* niobium(IV) fluoride (NbF4) [I4/mmm, #139], at a temperature of 300 K: r2SCAN+rVV10 κL along a in a single 100 nm grain 5.2 W m-1 K-1, lattice thermal conductivity κL of an individual 100 nm crystallite along the b axis 5.2 W m-1 K-1, lattice thermal conductivity along the c axis within a single 100 nm grain 1.6 W m-1 K-1
* C3Hf2Zr [P-3m1, #164]: r²SCAN rms thermal displacement of Hf atoms parallel to c at 298 K 0.047 angstrom, rms displacement of Hf perpendicular to c at 298 K 0.047 angstrom, rms thermal displacement of Zr atoms parallel to c at 298 K 0.048 angstrom, rms displacement of Zr perpendicular to c at 298 K 0.047 angstrom, rms thermal displacement of C atoms parallel to c at 298 K 0.059 angstrom, rms displacement of C perpendicular to c at 298 K 0.059 angstrom
* In2P4Sr3 [Pnnm, #58]: r2SCAN+rVV10 1D u_rms(Sr) at 0 K 0.044 angstrom, 1D u_rms(In) at 0 K 0.039 angstrom, 1D u_rms(P) at 0 K 0.052 angstrom
* CrGeMoO6 [P4_2nm, #102]: r2SCAN+U and HSE06 static dielectric constant 19.4